Calculated properties

r2SCAN gives regular network O atom close to the interface of amorphous HfO₂ on amorphous InGa₃Zn₂O₈ (1.4 Å into the amorphous InGa3Zn2O8 from interface 1, total charge +1, reaction: O-H → H on another O, sought towards the channel's middle) (remark: one path at one site in one model; an end point may not be fully relaxed; the products have a lower arrangement; only H's modes are counted; not checked against measurements) a change in forward barrier height due to zero-point energy, for hydrogen of -0.132 eV, a ZPE correction to Ea,fwd with D in place of H of -0.093 eV, a zero-point energy correction to the reverse barrier for hydrogen of -0.140 eV, a ΔZPE‡_rev (D) of -0.099 eV, a zero-point energy contribution to ΔE of reaction, with hydrogen of 0.009 eV and a reaction ZPE change, products minus reactants, with D of 0.006 eV.
r2SCAN gives a three-Ga-backed N dangling-bond trap near Si₃N₄ on polar-face GaN (0.8 Å into the GaN from interface 2, the N face, (000-1), of GaN against Si3N4, total charge 0, reaction: N• + H2 → N-H + H) (remark: one path at one site in one model; the released atom ends up bonded, not free; the reactants have a lower arrangement; only H's modes are counted; not checked against measurements) a change in forward barrier height due to zero-point energy, for hydrogen of -0.083 eV, a ZPE correction to Ea,fwd with D in place of H of -0.058 eV, a zero-point energy correction to the reverse barrier for hydrogen of -0.301 eV, a ΔZPE‡_rev (D) of -0.213 eV, a zero-point energy contribution to ΔE of reaction, with hydrogen of 0.218 eV and a reaction ZPE change, products minus reactants, with D of 0.155 eV.